Simulation summary

With ωB97M-V//ωB97X-D3(BJ), we obtain for the ionizing electron–HfF₃(OH) collision producing HfF₃ + OH⁺ + 2e in the gas phase (remark: not checked against measurements) a thermochemical threshold energy at 0 K of 18.78 eV.
Calculations on a Si vacancy in hafnium(IV) silicate (I4₁/amd) (μ_tot(q = -3) = 1 μB, μ_tot(q = -4) = 0 μB, q = -4 in a metastable atomic configuration) with DFT-r2SCAN (remark: one charge is never the lowest (negative U); such barriers missed their lab check, and real ones can be far lower) yield a classical capture barrier from the configuration-coordinate curves (electron capture at charge -3) of 0.88 eV and a Marcus capture barrier (electron capture at charge -3) of 1.25 eV.
Calculations on the reaction [C4H10O3Si]H* + MoO2Cl2 → [C4H10O3Si]MoO2Cl* + HCl at a full inhibitor layer of butyltrihydroxysilane (bound by Si(nBu)(OH)3 + OH* → SiC4H11O3* + H2O; 3.6 per nm²), less one molecule per cell, on OH-terminated amorphous Al₂O₃ (7.2 OH nm⁻²) (simulation cell cross-section 1.11 nm²) with optB88-vdW//r²SCAN+rVV10 (remark: not checked against measurements; one patch of a glass that a learned potential made; the reference layer relaxed to a lower form; the slab has a lower form) yield a reaction energy (from the separated reactants to the adsorbed products) of -0.41 eV.
Calculations on the band of the Ru-B stretch of B bonded to two Cl and three Ru (mixed with the skeletal bend at B bonded to two Cl and three Ru; one mode per cell) at the reacting site after the step BCl3 → BCl2* + Cl* on Ru(0001) with no preadsorbed species (supercell cross-section 1.0 nm²) with rev-vdW-DF2 (remark: the product may have lower forms) yield a mean length of the stretching bonds of 2.198 Å.
With DFT-r2SCAN, we obtain for one N atom replacing one O atom in a-InGaZnO₄ (O site originally coordinated by Ga (1.81 Å), Zn (2.00 Å) and In (2.10 Å)) (remark: a learned potential made the glass; not checked against measurements, and a related check on crystals missed; a single hole may be bound too weakly; one site in one model) a transition level below conduction band (+1/0) of 0.72 eV, a transition level below conduction band (0/-1) of 0.46 eV, a transition level above valence band (+1/0) of 0.53 eV and a transition level above valence band (0/-1) of 0.79 eV.
With HSE06 (partly with r²SCAN force constants) + T-matrix and Boltzmann transport, we obtain for substitutional Ir in carbon (Fd-3m) (q = +1, without phonon-carrier scattering) (remark: the same calculation in r2SCAN missed its lab check on dopants that give free carriers; from a small supercell, whose images affect the defect strongly) a lattice thermal conductivity at 300 K (1e17 defects/cm³) of 2570 W/(m K), a lattice thermal conductivity at 300 K (1e18 defects/cm³) of 2380 W/(m K), a lattice thermal conductivity at 300 K (1e19 defects/cm³) of 1610 W/(m K) and a lattice thermal conductivity at 300 K (1e20 defects/cm³) of 511 W/(m K).
With DFT-r2SCAN, we obtain for As on Si's site in fluorite-type CoSi2 (Fm-3m) (remark: not checked against measurements) an isotropic principal value of the elastic dipole (positive if it expands the crystal) of 3.5 eV.
Calculations on SiClI* -> SiI* + Cl* on PtSi(011) with Si termination, in the b < a < c setting with RPBE//rev-vdW-DF2 yield an activation barrier from the adsorbed reactant of 0.29 eV.
With RPBE, we obtain for the bcc W(110) / 7 atomic planes of N-terminated rock-salt TiN(111) / bcc Mo(110) junction (from bottom to top, 10:9:10 cell coincidence, strain no more than 1.1%, close-packed rows aligned) (remark: the same calculation in r2SCAN missed its lab check; an idealized interface) a work of adhesion (between the lower W and the TiN) of 3.80 J/m² and a work of adhesion (between the TiN and the upper Mo) of 3.84 J/m².
Calculations on gaseous PH(NMe2)⁻ (singlet, anion of: (dimethylamido)hydridophosphorus) with ωB97X-D3(BJ) yield a P-H distance (center to ligand) of 1.452 Å, a P-N distance of 1.779 Å and a H-P-N angle of 97 degrees.
Calculations on an O vacancy (charge +1; the missing O was bonded to 3 In; nearest metals In at 1.9 Å, In at 2.2 Å, In at 2.3 Å, Ga at 3.0 Å and Zn at 3.1 Å) in a-In–Ga–Zn–O with cation ratio In:Ga:Zn = 4:2:3 with DFT-HSE06 (remark: not checked against measurements; a learned potential made the glass; it may ionize in a larger cell) yield an energy relative to the mean of the two neighbouring charge states (positive if this form is never stable) of 0.28 eV.
Calculations on C bound to the Al vacancy in scandium trialuminide (Pm-3m) (C coordinated by 3 Al and 2 Sc) with DFT-r2SCAN yield a Bader charge of C of -2.76 e and a Bader volume of C of 19.1 Å³.
Calculations on 3-layer WSe₂ with AbA BcB AbA stacking (bottom-up stacking notation, uppercase anions) with HSE06 on r²SCAN+rVV10 geometries (remark: not checked against measurements) yield a share of the conduction band minimum on layer 2 from the bottom of 42 % and a share of the conduction band minimum on layer 3 from the bottom of 29 %.
With r²SCAN ΔSCF, we obtain for an O atom (neighbours Zn at 1.98 Å (which has 5 O), In at 2.19 Å (5 O), In at 2.24 Å (6 O), In at 2.37 Å (6 O); 2.38 Å from the defect) at an O vacancy (charge +2; the missing O was bonded to 2 In and 1 Zn; nearest metals In at 2.1 Å, Zn at 2.2 Å, In at 2.6 Å, In at 3.3 Å and In at 3.4 Å) in amorphous In-Ga-Zn oxide (In:Ga:Zn = 10:1:1) (remark: not checked against measurements; a learned potential made the glass; without the cell's charged background, about 0.2 eV higher per unit of positive charge) a core-level O 1s binding-energy shift (relative to its element's mean in the defect-free film) of -0.28 eV.
With LAK ΔSCF on r²SCAN geometries, we obtain for an O atom (neighbours In at 2.04 Å (which has 4 O), Zn at 2.07 Å (4 O), In at 2.10 Å (6 O), In at 2.11 Å (6 O)) in amorphous In-Ga-Zn oxide (In:Ga:Zn = 2:1:1) (defect-free, quenched sample 7) (remark: not checked against measurements; a learned potential made the glass) a core-level O 1s binding-energy shift (relative to its element's mean in the defect-free film) of 0.21 eV.
With ωB97M-V/SMD//B3LYP-D4 with no outer waters, we obtain for the aqueous conversion of [RuO(NH3)(H2O)4]²⁺ (octahedral, triplet) to [Ru(NH3)(OH)2(H2O)3]²⁺ (octahedral, singlet) (reaction balanced with liquid water) (remark: not checked against measurements) a standard Gibbs energy change at 25 °C of 27.1 kJ/mol.